Computed values

Task: estimate the G0W0@ωB97X-D3(BJ)//ωB97X-D3(BJ) result for gaseous SOF4 (name: thionyl tetrafluoride) (remark: not checked against measurements).
Answer: binding energy of the occupied level numbered 15 from the HOMO, degenerate sets counted once 39.2 eV and binding energy of the occupied level numbered 16 from the HOMO, degenerate sets counted once 40.7 eV